Calculated properties

compound & symmetry & case & theory & remark & result \\
\hline
C & P6$_3$/mmc & graphite-like structure, [10$\bar{1}$0] tensile loading, zero lateral and shear stresses & r2SCAN+rVV10 & - & dilatation at 15% applied strain in tension 14.5 %; dilatation at 17.5% applied strain in tension 17.2 %; dilatation at 20% applied strain in tension 19.2 %; dilatation at 22.5% applied strain in tension 21.6 %; dilatation at 25% applied strain in tension 24.1 % \\
Rh & Fm$\bar{3}$m & pure shear stress on the (111) plane in the [11$\bar{2}$] direction & r²SCAN & - & ΔV/V$_0$ at shear strain γ = 1.4% 0.0 %; ΔV/V$_0$ at shear strain γ = 3.5% 0.1 %; ΔV/V$_0$ at shear strain γ = 7% 0.3 %; ΔV/V$_0$ at shear strain γ = 10.5% 0.5 %; ΔV/V$_0$ at shear strain γ = 12.2% 0.7 %; ΔV/V$_0$ at shear strain γ = 14% 0.9 % \\
Mo & Im-3m & in tension along [211], other stresses relaxed & r²SCAN & - & dilatation at 1% applied strain in tension 0.4 %; dilatation at 2.5% applied strain in tension 0.9 %; dilatation at 5% applied strain in tension 1.9 %; dilatation at 7.5% applied strain in tension 2.9 %; dilatation at 10% applied strain in tension 3.8 %; dilatation at 12.5% applied strain in tension 4.7 % \\
Ag & Fm$\bar{3}$m & pure shear stress on the (110) plane in the [1$\bar{1}$0] direction & r²SCAN & - & ΔV/V$_0$ at shear strain γ = 1.4% 0.0 %; ΔV/V$_0$ at shear strain γ = 3.5% 0.0 %; ΔV/V$_0$ at shear strain γ = 7% 0.1 %; ΔV/V$_0$ at shear strain γ = 10.5% 0.2 %; ΔV/V$_0$ at shear strain γ = 12.2% 0.3 %; ΔV/V$_0$ at shear strain γ = 14% 0.3 % \\
CoSi$_2$ & Fm$\bar{3}$m & fluorite, sheared on the (001) plane in the [110] direction, all other stresses relaxed to zero & r²SCAN & - & ΔV/V$_0$ at shear strain γ = 1.4% 0.0 %; ΔV/V$_0$ at shear strain γ = 3.5% 0.0 %; ΔV/V$_0$ at shear strain γ = 7% 0.1 %; ΔV/V$_0$ at shear strain γ = 10.5% 0.3 % \\
NiSi & Pnma & MnP-type, b < a < c, uniaxial tension along [101], all other stress components relaxed & r²SCAN & past the peak, where the crystal may have given way & dilatation at 4.1% applied strain in tension 1.2 % \\
Ta & Im$\bar{3}$m & pure shear stress on the (001) plane in the [100] direction & r²SCAN & - & ΔV/V$_0$ at shear strain γ = 21% 1.5 %; ΔV/V$_0$ at shear strain γ = 21.9% 1.6 %; ΔV/V$_0$ at shear strain γ = 22.3% 1.7 % \\
TiN & Fm-3m & under a constant hydrostatic tension of 2 GPa, in tension along [100], other stresses relaxed, stress and strain counted from the hydrostatic state & r²SCAN & - & dilatation at 1% applied strain in tension 0.7 %; dilatation at 2.5% applied strain in tension 1.6 %; dilatation at 5% applied strain in tension 3.3 %; dilatation at 7.5% applied strain in tension 5.1 % \\
Nb & Im$\bar{3}$m & pure shear stress on the (123) plane in the [$\bar{1}$$\bar{1}$1] direction & r²SCAN & the structure may change to another form before the highest stress & ΔV/V$_0$ at shear strain γ = 2.4% 0.0 %; ΔV/V$_0$ at shear strain γ = 3.5% 0.1 %; ΔV/V$_0$ at shear strain γ = 5.2% 0.1 %; ΔV/V$_0$ at shear strain γ = 7% 0.1 %; ΔV/V$_0$ at shear strain γ = 10.5% 0.3 %; ΔV/V$_0$ at shear strain γ = 14% 0.5 % \\
NiAl & Pm$\bar{3}$m & uniaxial deformation normal to the (111) planes, Poisson effect suppressed & r²SCAN & past the first instability in r2SCAN & dilatation at 33% applied strain in tension 33.0 %; dilatation at 36% applied strain in tension 36.0 % \\
Si & Fd$\bar{3}$m & ordered alloy formed by replacing 1 out of every 16 Si atoms with C, neutral Si$_{15}$C supercell, space group F$\bar{4}$3m, (111)[11$\bar{2}$] shear, all other stress components relaxed & r²SCAN & - & ΔV/V$_0$ at shear strain γ = 1.4% 0.0 %; ΔV/V$_0$ at shear strain γ = 3.5% 0.0 %; ΔV/V$_0$ at shear strain γ = 7% -0.1 %; ΔV/V$_0$ at shear strain γ = 10.5% -0.4 %; ΔV/V$_0$ at shear strain γ = 14% -0.7 %; ΔV/V$_0$ at shear strain γ = 17.5% -1.2 % \\
Cu & Fm$\bar{3}$m & uniaxial deformation normal to the (110) planes, Poisson effect suppressed & r²SCAN & past the first instability in r2SCAN & dilatation at 15% applied strain in tension 15.0 %; dilatation at 18% applied strain in tension 18.0 %; dilatation at 21% applied strain in tension 21.0 %; dilatation at 24% applied strain in tension 24.0 %; dilatation at 27% applied strain in tension 27.0 %; dilatation at 30% applied strain in tension 30.0 % \\
Al & Fm-3m & in shear on (111) along [-1-12], other stresses relaxed & r²SCAN & - & ΔV/V$_0$ at shear strain γ = 1.4% 0.0 %; ΔV/V$_0$ at shear strain γ = 3.5% 0.1 %; ΔV/V$_0$ at shear strain γ = 7% 0.4 %; ΔV/V$_0$ at shear strain γ = 10.5% 0.9 %; ΔV/V$_0$ at shear strain γ = 14% 1.7 % \\
SiO$_2$ & P3$_1$21 & low-quartz structure, shear plane (01$\bar{1}$1), shear direction [$\bar{1}$2$\bar{1}$$\bar{3}$], all other stresses zero & r²SCAN & the indices depend on the axes' setting, which may be turned 180° about c from the usual one & ΔV/V$_0$ at shear strain γ = 21% -1.5 %; ΔV/V$_0$ at shear strain γ = 24.5% -2.6 %; ΔV/V$_0$ at shear strain γ = 28% -3.5 %; ΔV/V$_0$ at shear strain γ = 31.5% -4.3 %; ΔV/V$_0$ at shear strain γ = 35% -5.1 %; ΔV/V$_0$ at shear strain γ = 38.5% -5.7 % \\
GaAs & F$\bar{4}$3m & under [110] uniaxial tensile stress & r²SCAN & - & dilatation at 1% applied strain in tension 0.5 %; dilatation at 2.5% applied strain in tension 1.4 %; dilatation at 5% applied strain in tension 2.7 %; dilatation at 7.5% applied strain in tension 3.9 %; dilatation at 10% applied strain in tension 5.1 %; dilatation at 12.5% applied strain in tension 6.2 % \\
GaN & P6$_3$mc & wurtzite phase, strained uniaxially along the (0001) normal, zero transverse strain & r²SCAN & - & dilatation at 1.2% applied strain in tension 1.2 %; dilatation at 3% applied strain in tension 3.0 %; dilatation at 6% applied strain in tension 6.0 %; dilatation at 9% applied strain in tension 9.0 %; dilatation at 12% applied strain in tension 12.0 %; dilatation at 13% applied strain in tension 13.0 % \\